* non-crystalline Si$_3$N$_4$ with 4.3 surface NH$_2$ and 4.3 surface NH per square nanometer, tetrakis(dimethylamido)hafnium adsorbed on a full inhibitor layer of acetic acid (bound by AcOH + NH2* → C2H3O2* + NH3; 4.3 per nm²), less one molecule per cell,, 1.16 nm² supercell, gas pressure 10 Pa: transition-state theory on ωB97M-V//r²SCAN+rVV10 (remark: not checked against measurements; one patch of a glass that a learned potential made; the slab has a lower form; with estimated vibrations) log10(equilibrium coverage) of the molecularly adsorbed species at 250 °C, as a fraction of sites and with reactions neglected -6.1
* bare (110) face of molybdenum, 1-hexene adsorbed, 1.12 nm² supercell, gas pressure 10 Pa: transition-state theory on optB88-vdW//r²SCAN+rVV10 (remark: not checked against measurements) log10(equilibrium coverage) of the molecularly adsorbed species at 250 °C, as a fraction of sites and with reactions neglected 0.0
* bare Ru(0001), RuO4 adsorbed on a full inhibitor layer of 3-hexyne (bound by hexyne → C6H9* + ½ H2; 3.2 per nm²), 1.57 nm² cell, gas at 10 Pa: transition-state theory on rev-vdW-DF2//r²SCAN+rVV10 (remark: not checked against measurements; the adsorbed precursor is ionized, so this holds only at about one per cell; with estimated vibrations) log10(equilibrium coverage) of the molecularly adsorbed species at 250 °C, as a fraction of sites and with reactions neglected -3.5
* amorphous SiO2 with 4.1 OH per nm², bis(cyclopentadienyl)dimethylhafnium adsorbed on a full inhibitor layer of trimethoxy(propyl)silane (bound by Si(nPr)(OMe)3 + H* → SiC5H13O2* + CH4O; 2.8 per nm²), less one molecule per cell,, 1.45 nm² cell, gas at 10 Pa: transition-state theory on optB88-vdW//r²SCAN+rVV10 (remark: not checked against measurements; one patch of a glass that a learned potential made; the slab has a lower form; with estimated vibrations) log10(equilibrium coverage) of the molecularly adsorbed species at 250 °C, as a fraction of sites and with reactions neglected -4.5
* amorphous HfO2 with 6.7 OH per nm², bis(cyclopentadienyl)dimethylhafnium adsorbed on a full inhibitor layer of trimethoxy(propyl)silane (bound by Si(nPr)(OMe)3 + H* → SiC5H13O2* + CH4O; 2.5 per nm²), less one molecule per cell,, 1.19 nm² cell, gas at 10 Pa: transition-state theory on rev-vdW-DF2//r²SCAN+rVV10 (remark: not checked against measurements; one patch of a glass that a learned potential made; with estimated vibrations) log10(equilibrium coverage) of the molecularly adsorbed species at 250 °C, as a fraction of sites and with reactions neglected -6.0
* bare (111) face of platinum, tetrakis(dimethylamido)hafnium adsorbed on a full inhibitor layer of (dimethylamino)trimethylsilane (bound by SiMe3(NMe2) → SiC5H14N* + ½ H2; 1.8 per nm²), 1.67 nm² supercell, gas pressure 10 Pa: transition-state theory on rev-vdW-DF2//r²SCAN+rVV10 (remark: not checked against measurements; with estimated vibrations) log10(equilibrium coverage) of the molecularly adsorbed species at 250 °C, as a fraction of sites and with reactions neglected -10.1
* clean TiN (100) facet, (2,4-dimethylpentadienyl)(ethylcyclopentadienyl)ruthenium adsorbed on a full inhibitor layer of trimethoxy(propyl)silane (bound by Si(nPr)(OMe)3 → SiC5H13O2* + CH3O*; 1.7 per nm²), less one molecule per cell,, 1.78 nm² supercell, gas pressure 10 Pa: transition-state theory on rev-vdW-DF2//r²SCAN+rVV10 (remark: not checked against measurements; its electronic state is in doubt; with estimated vibrations) log10(equilibrium coverage) of the molecularly adsorbed species at 250 °C, as a fraction of sites and with reactions neglected -7.9
* monoclinic ZrO$_2$($\bar{1}$11), hydroxylated (4.5 bridging OH per nm²), H2O adsorbed on a full inhibitor layer of butanethiol (bound by BuSH + OH* → C4H9S* + H2O; 3.0 per nm²), 1.33 nm² supercell, gas pressure 10 Pa: transition-state theory on optB88-vdW//r²SCAN+rVV10 (remark: r2SCAN+rVV10 missed its lab check on layers' densities and losses) log10(equilibrium coverage) of the molecularly adsorbed species at 250 °C, as a fraction of sites and with reactions neglected -4.3
* amorphous Al2O3 with 7.2 OH per nm², dimethylbis(methylcyclopentadienyl)hafnium adsorbed, 2.22 nm² cell, gas at 10 Pa: transition-state theory on optB88-vdW//r²SCAN+rVV10 (remark: not checked against measurements; includes a surface proton's move; one patch of a glass that a learned potential made; the slab has a lower form) log10(equilibrium coverage) of the molecularly adsorbed species at 250 °C, as a fraction of sites and with reactions neglected -3.5
* bare W(110), WOCl4 adsorbed on a full inhibitor layer of butanethiol (bound by BuSH → C4H9* + S* + ½ H2; 2.7 per nm²), less one molecule per cell,, 1.48 nm² cell, gas at 10 Pa: transition-state theory on optB88-vdW//r²SCAN+rVV10 (remark: not checked against measurements; with estimated vibrations) log10(equilibrium coverage) of the molecularly adsorbed species at 400 °C, as a fraction of sites and with reactions neglected 0.0
* amorphous WO$_3$ with 4.1 OH/nm² (model of the native oxide on W), MoCl5 adsorbed on a full inhibitor layer of butanethiol (bound by BuSH + OH* → C4H9S* + H2O; 4.1 per nm²), less one molecule per cell,, 1.46 nm² supercell, gas pressure 10 Pa: transition-state theory on r²SCAN+rVV10 (remark: not checked against measurements; one patch of a glass that a learned potential made; with estimated vibrations) log10(equilibrium coverage) of the molecularly adsorbed species at 400 °C, as a fraction of sites and with reactions neglected -3.9
* bare (111) face of copper, tricarbonyl(trimethylenemethane)ruthenium adsorbed on a full inhibitor layer of aniline (bound by aniline → C6H6N* + ½ H2; 5.4 per nm²), less one molecule per cell,, 1.48 nm² supercell, gas pressure 10 Pa: transition-state theory on rev-vdW-DF2//r²SCAN+rVV10 (remark: not checked against measurements; with estimated vibrations) log10(equilibrium coverage) of the molecularly adsorbed species at 250 °C, as a fraction of sites and with reactions neglected -10.4